Calculated properties

Q: What does HSE06 at r²SCAN's lattice give for Al on Si's site next to C on Si's site in diamond cubic Si (space group Fd-3m) (charge -1, C3v symmetry, local vibrational mode: the 2nd highest of 2)?
A: The harmonic mode frequency ω (64-site supercell, Brillouin zone sampled at one point) is 592 cm⁻¹.